First-principles data

compound & symmetry & system & method & remark & result \\
\hline
monoclinic ZrO2 & P2_1/c & S dopant on an O site (S(O)), charge -1, spin 1/2, on the O site with 3 Zr at a mean 2.09 Å, about C1 symmetry, nucleus: Zr with 7 O at 2.06 to 2.30 Å, 5.63 Å from the atom with the most spin & DD-PBE0 on HSE06 geometries & not checked against measurements & C_Q(⁹¹Zr) -25.1 MHz \\
Pbcn-phase HfO2 with Si and Sn substituting 3.12% and 3.12% of the cations, respectively & - & unstressed, disorder represented by a single Hf30SiSnO64 quasirandom cell & HSE06 on r2SCAN+rVV10 geometries & not checked against measurements & energy relative to the polar orthorhombic Pca2_1 phase -28.2 meV per formula unit \\
reaction Hf(MeCp)(NH)* + H* → Hf(NH)* + MeCpH* on Hf/N-terminated HfN(100) & - & MeCpH: 1-methylcyclopentadiene & harmonic transition-state theory on RPBE//rev-vdW-DF2 & the saddle is only one stage's, and another may be higher; a lower path, on which other bonds change too, may exist; DFT didn't follow the whole path & log10 of the forward reaction rate per site in s⁻¹ at unit coverages and 200 °C -16.7; log10 of the forward reaction rate per site in s⁻¹ at unit coverages and 300 °C -11.8; log10 of the forward reaction rate per site in s⁻¹ at unit coverages and 400 °C -8.3; log10 of the reverse reaction rate per site in s⁻¹ at unit coverages and 300 °C 7.0 \\
bare (0001)-oriented rhenium surface & - & ordered monolayer of the amine C18H39N (R-NH2 → RNH2*, R = octadecyl), Γ = 4.36 molecules nm⁻², 2/cell & rev-vdW-DF2 & not checked against measurements & average reaction energy per adsorbate (uncoated surface and gas as reference, negative = favourable) -2.39 eV; ΔE_rxn per unit area (vs uncoated surface + gas, negative if exothermic) -10.4 eV/nm²; WF of the uncoated surface 5.27 eV \\
MgO(100) (clean surface) & - & C atom (bonded to 3 H and C; one of 3 alike) of intact adsorbed AlEt3, 0.71 nm⁻² coverage & HSE06 ΔSCF on r2SCAN+rVV10 geometries & not checked against measurements & C 1s BE shift from gas-phase Et3Al (reference atom: C bonded to 3 H and C) -1.44 eV \\
a-InGaZnO (In:Ga:Zn = 1:4:1) & - & 11 non-hydroxyl O atoms (those within 4 Å of the defect) at interstitial H (charge +1; as a hydroxyl; nearest metals Zn at 2.4 Å, In at 2.7 Å, In at 2.8 Å, Zn at 2.9 Å and Ga at 3.2 Å) & r2SCAN & not checked against measurements; a learned potential made the glass; without the cell's charged background, about 0.2 eV higher per unit of positive charge & average initial-state O 1s core-level binding energy shift relative to the same atoms in the defect-free structure 0.16 eV \\
loss of one H atom from adsorbed SiHF2 to the Rh(100) surface, leaving SiF2* and H* & - & - & rev-vdW-DF2 & not checked against measurements & reaction energy with each species adsorbed separately -1.08 eV \\
O vacancy close to the o-Hf0.5Zr0.5O2(100)/a-Al2O3 heterointerface & - & 2.3 Å into the amorphous Al2O3 from interface 1, total charge +1, reaction: H in the O vacancy → the vacancy + H on a nearby anion & r2SCAN + harmonic transition-state theory & one path at one site in one model; only H's modes are counted; no tunnelling; not checked against measurements & H/D KIE for the forward step at 125 °C 1.6; H/D KIE for the forward step at 400 °C 1.5 \\
a-InGaZnO (In:Ga:Zn = 2:1:2) & - & O atom (neighbours Ga at 1.81 Å (which has 4 O), Ga at 1.83 Å (4 O), Zn at 1.93 Å (4 O); 2.66 Å from the defect) at interstitial H (charge -1; as H on metal; nearest metals In at 1.8 Å, In at 2.2 Å, Ga at 2.7 Å, Zn at 2.8 Å and Ga at 2.9 Å) & r2SCAN ΔSCF & not checked against measurements; a learned potential made the glass; usually not the lowest form at this charge; without the cell's charged background, about 0.2 eV higher per unit of positive charge & E_B(O 1s) − ⟨E_B(O 1s, defect-free film)⟩ 0.29 eV \\
a single V adatom on Cu(100) & - & - & r2SCAN+rVV10 & this method missed its lab check on barriers & lowest hopping diffusion barrier 0.429 eV; exchange diffusion barrier with a surface atom 0.958 eV \\
α-cristobalite SiO2(101) with 4.9 single silanols per nm², then modified (added HCl: 1.2 per nm²) & - & recoil ejection of Cl from the surface, kick along the outward normal to the Cl atom, which has no covalent bonds to the surface and is outermost, 1.63 nm² cell at 0 K & r2SCAN & - & net atomic charge from Bader analysis of the Cl atom about to be kicked -0.71 e \\
ordered Hf0.5Zr0.5O2 & P-1 & Ba dopant on a Zr site (Ba(Zr)), chemically ordered alloy, elemental reservoirs (Δμ_i = 0 for all species) & rev-vdW-DF2 with HSE06 band edges & not converged with the cell's size; not checked against measurements & formation energy ΔE_f with the Fermi level at the center of the bandgap 6.10 eV; lowest-formation-energy charge state at midgap -2 e \\
interstitial O near the interface of SiO2 on 4H-SiC(11-20) & - & 1.7 Å into the 4H-SiC from interface 2, bonded to 3 Si at charge +2, bonded to 1 C + 1 Si at charge -2 & r2SCAN & one site in one model; a metastable level in HSE06; includes a wider rearrangement of the stack; the defect moves or rebonds away from this site; the same calculation in HSE06 missed its lab check & (+1/0) charge transition level above the VBM of 4H-SiC 0.08 eV \\
ZrSi2 & Cmcm & P at an interstitial site (P(i)), non-ground-state site, P occupying an Si site and displacing that Si, CN 3 Si / 4 Zr, host Si off lattice sites, d = 0.36 Å to nearest ideal Si site & r2SCAN & - & d_min(P-Si) 2.30 Å; d_min(P-Zr) 2.63 Å \\
aqueous Si-N bond scission in Si(NH2)2(OH)-NH2 (a cluster representing silicon nitride) by H3PO4 in the presence of H3O⁺ & - & 3 extra explicit H2O, [preassociated etchant] = 1 M, associative mechanism & PBE0-D3(BJ)/SMD//B3LYP-D4 & this method missed its lab check; in ωB97M-V/SMD it lies below a neighboring minimum, so is no barrier from that side & ΔG‡ of TS4 (H transfer) measured from the separated reactants at 25 °C -131.1 kJ mol⁻¹ \\
interstitial H in amorphous In-W-Zn oxide (In:W:Zn = 3:1:2) & - & mean over sites & HSE06 (relaxed in HSE06) & a learned potential made the glass; not checked against measurements & ΔE(hydride → OH beside 2 trapped e⁻, q = -1) -0.63 eV \\
Nb2N & P-31m & single additional Zn atom, on a N site, having kicked out the N atom & r2SCAN & - & net Bader charge of zinc -1.07 e; magnetic moment on the Zn atom 0 Bohr magnetons; relaxation volume ΔV_rel 17.1 Å³; d_min(Zn-Nb) 2.37 Å; d_min(Zn-N) 2.72 Å \\
conversion of Ta(CH3O)2(NH2)* to Ta(CH3OH)(CH3O)(NH)* on N-terminated ε-TaN(10-11) & - & - & r2SCAN+rVV10//rev-vdW-DF2 & this method puts whole depositions too far uphill & reaction energy with each species adsorbed separately 0.85 eV \\
Si2N2O & Cmc2_1 & sinoite-type, c < b < a setting, (100)[001] shear, all other stress components relaxed & r2SCAN & - & ε_⊥ (normal to the slip plane) at shear strain γ = 34.1% -4.5 %; ε_⊥ (normal to the slip plane) at shear strain γ = 35% -5.4 % \\
unsupported ML h-BN & - & one impact of a neutral 5 eV H atom, incident along the normal, aimed at a point 0.1 Å from the highest B atom, on a line that passes 0.10 Å from B at the top and 1.38 Å from N at the top, slab at 0 K & r2SCAN molecular dynamics & not checked against measurements; one trajectory, not a mean & outgoing kinetic energy of the scattered hydrogen projectile 4.27 eV; E_f/E_i of the scattered H 85.4 %; H reflection angle (from the surface normal) 8 °; change in flight direction of the H projectile on reflection 172 ° \\
InP & F-43m & Mn-on-In substitution at the P-core perfect 60° dislocation, Burgers vector 1/2⟨110⟩, line along ⟨110⟩, glide plane (111), core structure: glide set, with a 5/7 ring and a single period, one defect per 16.7 Å of line & HSE06 on r2SCAN geometries & the same calculation in r2SCAN missed its lab check in Si; the core shifts or is rebuilt, so it depends on the defects' spacing & binding energy to the dislocation in charge state 0 (positive = attractive) 1.01 eV \\
outward diffusion of F at the Al/Co-terminated CoAl(110) surface & - & the most weakly bound atom of an adsorbed layer of 4.4 F atoms/nm² (3 per cell), with the others left on the surface, from its most stable site up to 2.15 Å deep to that on the surface & rev-vdW-DF2 + harmonic transition-state theory & not checked against measurements & log₁₀(k/s⁻¹) at 200 °C 12.4; log₁₀(k/s⁻¹) at 300 °C 12.5; log₁₀(k/s⁻¹) at 400 °C 12.6 \\
a-InGaZnO (In:Ga:Zn = 5:1:3) & - & In atom (bonded to 4 O at 2.00 to 2.13 Å), pristine structure from quench run 5 & HSE06 on r2SCAN geometries & such values missed their lab check, which had only other elements; a learned potential made the glass & ¹¹⁵In nuclear quadrupole coupling constant (C_Q) 205 MHz \\
O vacancy with added S near the amorphous HfO2/amorphous SiO2 interface & - & 0.3 Å from interface 1 on the amorphous HfO2 side & HSE06 & one site in one model & net spin moment, q = -1 1 Bohr magnetons; closest-neighbor bond length of the S atom, to Si, charge state -1 2.053 Å; IAO charge of the S atom, charge state -1 -0.53 e; maximum Hirshfeld spin moment on a single atom (Hf), charge state -1 0.47 Bohr magnetons \\
IrO2 & P4_2/mnm & Zn dopant on an Ir site (Zn(Ir)), element-rich limits at μ_i = μ_i(pure element) or where a vacancy formation energy reaches zero, other compounds neglected & PBEsol on r2SCAN geometries & not checked against measurements & defect formation energy of dissolved Zn, Ir-rich chemical potentials, bulk Zn reference -1.00 eV; defect formation energy of dissolved Zn, O-rich chemical potentials, bulk Zn reference -3.65 eV \\
amorphous Ga-Zn-O with Ga:Zn = 1:5 & - & O atom (bonded to 4 Zn; 2.88 Å from the defect) at interstitial H (charge -1; as H on metal; nearest metals Zn at 1.6 Å, Zn at 1.7 Å, Ga at 3.3 Å, Zn at 3.4 Å and Zn at 3.5 Å) & r2SCAN & not checked against measurements; a learned potential made the glass; usually not the lowest form at this charge; includes a lasting rearrangement of the glass; without the cell's charged background, about 0.2 eV higher per unit of positive charge; with the core hole its sign may differ & initial-state O 1s core-level binding energy shift relative to the O average in the defect-free film -0.47 eV; initial-state chemical shift of the O 1s XPS binding energy from the same atom's defect-free value -0.34 eV \\
ordered In0.125Al0.875N & Cm & Pd at an interstitial site (Pd(i)), atomically ordered alloy & DD-RSH-CAM & - & nearest-neighbor Pd-N distance (charge state +4) 2.08 Å; nearest-neighbor Pd-N distance (charge state +3) 2.05 Å; nearest-neighbor Pd-N distance (charge state +2) 2.12 Å; nearest-neighbor Pd-N distance (charge state +1) 2.01 Å; nearest-neighbor Pd-N distance (charge state 0) 2.01 Å \\
ordered Mg0.5Zn0.5O & Pmc2_1 & Ru at an interstitial site (Ru(i)), atomically ordered alloy & r2SCAN with HSE06 band edges & a lower state may be missing & maximum stable charge state, q_max 4 e; lowest thermodynamically stable charge state 0.00 e \\
the gas-phase oxygen transfer Ir(CH2CHCH2)(CO)2 + N2O → IrO(CH2CHCH2)(CO)2 + N2 & - & - & ωB97X-D3(BJ) & - & distance between the newly bonded Ir and O atoms in the first product 1.74 Å; Mayer bond order of the first product's new iridium–oxygen bond 1.71; q_Ir (Hirshfeld, product 1) 0.30 e \\
reaction Al(N(CH3)2)2(acac)* → Al(N(CH3)2)2* + acac* on Al/Cu-terminated θ-CuAl2(101) & - & acac: acetylacetonate & harmonic transition-state theory on optB88-vdW//rev-vdW-DF2 & the same calculation in rev-vdW-DF2 missed its lab check on barriers; the surface itself rearranges & log10 k_f(200 °C) in s⁻¹ 5.6; log10 k_f(300 °C) in s⁻¹ 7.0; log10 k_f(400 °C) in s⁻¹ 7.9; log10 of the reverse reaction rate per site in s⁻¹ at unit coverages and 300 °C 11.2; log10 of the fraction of gas-phase collisions with the surface that lead to reaction at 300 °C 0.0 \\
amorphous Ga-Zn-O with Ga:Zn = 2:1 & - & O atom (of a hydroxyl; neighbours Ga at 1.84 Å (which has 4 O), Zn at 1.89 Å (4 O); H at 0.987 Å; 0.99 Å from the defect) at interstitial H (charge +1; as a hydroxyl; nearest metals Zn at 2.4 Å, Ga at 2.5 Å, Ga at 2.8 Å, Ga at 2.8 Å and Ga at 2.9 Å), 1 eV line broadening, absolute energy scale set by the measured peak of ZnO & r2SCAN with a full core hole & such values missed their lab check; a learned potential made the glass; includes a lasting rearrangement of the glass & leading-edge position of the O K-edge XAS at σ_abs = 0.25 Mb 534.30 eV; centre of gravity of the oxygen K-edge X-ray absorption spectrum over 528–548 eV 539.97 eV; position of the 1st of 2 absorption peaks at the O K edge 537.5 eV; energy of the 2nd of 2 peaks in the O K-edge XANES 539.3 eV \\
Al(111) with no preadsorbed species & - & band of the rock of CH3 bonded to Si (the lower in wavenumber of 2 such; 3 modes per cell) at the reacting site after the step SiMe3* → SiMe2* + Me* (earlier: SiMe3(NMe2) dissociates at its bond to NMe2), 1.1 nm² surface cell & PBEsol & such values missed their lab check in r2SCAN+rVV10; the product may have lower forms & harmonic freq. (intensity-weighted avg.) 719 cm⁻¹ \\